Calculated properties

| compound | symmetry | case | theory | remark | result |
|---|---|---|---|---|---|
| AgHg2AlO4 | I-42m | - | r2SCAN meta-GGA | - | lowest Γ-point phonon frequency excluding acoustic modes (imaginary reported as negative) -35.02 cm⁻¹ |
| Al4Te2SeS | R3m | - | PET-MAD-S 1.6+D3(BJ) (machine-learned potential) | - | G_Hill 17.10 GPa; Young's modulus E in the Hill approximation 41.51 GPa; single-crystal elastic constant C11 84.08 GPa; single-crystal elastic constant C12 20.34 GPa; single-crystal elastic constant C13 8.12 GPa; single-crystal elastic constant C33 22.51 GPa |
| Zr2Pd2Ag2InAl | P-4m2 | - | r2SCAN meta-GGA | - | cell volume per atom 18 Å³ per atom |
| Pb2AlTaO6 | R-3 | - | HSE06 hybrid DFT | - | electron band mass 0.27 m0 |
| Mg6TeS5 | Pm | - | r2SCAN meta-GGA | - | average distance from S to its 4 nearest neighbors 2.474 Å; average distance from Te to its 4 nearest neighbors 2.704 Å |
| SrBi2O4 | C2/m | -1% uniaxial strain along [001] | RS-DDH+SOC | - | computed bandgap 4.1 eV |
| Cu2TiAs2 | P-3m1 | - | MACE-MPA-0 (machine-learned potential) | - | bulk elastic modulus 100 GPa |
| Rb2WO2F4 | C2/m | on the lattice of K2WO2F4 | DFT (PBEsol) | - | computed bandgap 2.4 eV |
| LaInAlGe2 | P3m1 | - | HSE06 hybrid DFT | doubtful: it includes the strain energy of another functional's geometry | formation energy per atom -0.4 eV per atom |
| Ca4BiTe2Br | I4/mmm | - | BEEF-vdW | - | formation energy per atom -1.5 eV per atom |
| ZrSn3O8 | Cm | - | DFT (PBEsol) | - | highest Γ-point phonon frequency of the simulation cell 854.6 cm⁻¹; E_mix (ref. SnO2 and ZrO2, both C2/m) -2.806 meV per atom |
| ZrNb3C3 | R3m | at 4.5 GPa | HSE03 | - | computed bandgap 0.0 eV |